PBEsol on r²SCAN geometries run on hydrogen-terminated silicon (110) surface with one H on each topmost atom, recoil ejection of SiH from the surface, kick 25° from the outward normal at a random open azimuth to the group SiH as a whole, which has 3 Si-Si bonds to the surface and whose Si lies 1.22 Å below the highest atom, 1.25 nm² cell at 0 K (remark: the same calculation in r2SCAN missed its lab check on differences between elements' cohesive energies) finished: unrelaxed removal energy of neutral SiH (all atoms fixed) = 7.33 eV